First-principles data

Task: estimate the r2SCAN+rVV10 result for InMg2NaTe4 (Pc).
Answer: ΔEf -0.85 eV atom⁻¹

Q: What does r2SCAN+rVV10 give for CoK2O2 (I4/mmm)?
A: The ρ is 2.89 g/cm³, the energy above the lowest-energy combination of other phases is 49 meV per atom and the E_coh per atom is 3.86 eV atom⁻¹.

Task: estimate the r²SCAN result for CrWB2 (Amm2).
Answer: ΔEf -0.40 eV atom⁻¹

Task: estimate the r²SCAN result for AgNa2SbS4 (P-42m).
Answer: ρ 3.13 g/cm³ and energy above the lowest-energy combination of other phases 65 meV per atom

Task: estimate the HSE06 result for GaZn2CuS4 (I-42m).
Answer: calculated band-gap energy 2.69 eV

Task: estimate the HSE06 result for brownmillerite-type Al2Ca2O5.
Answer: calculated band-gap energy 5.30 eV

In the lab, TlK (Cmce) shows a formation enthalpy of -13.5 kcal/mol (298 K).
Task: estimate the the learned potential PET-MAD, at its own relaxed structure and not DFT's result for TlK (P63/m).
Answer: mean atomic volume of the MLFF-optimized structure 53.04 Å3/atom, formation energy ΔEf with structures relaxed and evaluated by a machine-learned interatomic potential -0.111 eV atom⁻¹ and ΔE_MLIP vs. competing phases (all phases MLIP-relaxed) 94 meV per atom

Task: estimate the r²SCAN result for Pb3Zr (Pm-3m) (spin polarization neglected).
Answer: volume 27.0 Å3/atom

Q: What does r²SCAN give for BaLaBO6C (P21/m)?
A: The ρ is 4.57 g/cm³, the energy above the lowest-energy combination of other phases is 42 meV per atom and the E_coh per atom is 6.54 eV atom⁻¹.

Q: What does HSE06 give for LiRbSb2O6 (P-31m)?
A: The ΔEf is -1.67 eV atom⁻¹.

Q: What does HSE06 give for TlMgVO4 (P1)?
A: The calculated band-gap energy is 4.73 eV.

In the lab, RhLa (Cmcm) shows a formation enthalpy of -113 kJ/mol (298 K, high temperature calorimetry).
Q: What does r²SCAN give for RhLa (Cmcm)?
A: The ΔEf is -0.77 eV atom⁻¹.